First-principles data

A15 Mo3Ge (Pm-3n) was studied in MS1, where its mean atomic volume equals 14.9 Å³ per atom.